Calculated properties

## LuNbO4 (lutetium niobate) (P-4m2), at p = 8 GPa
HSE06@PBE results
computed electronic band gap: 3.90 eV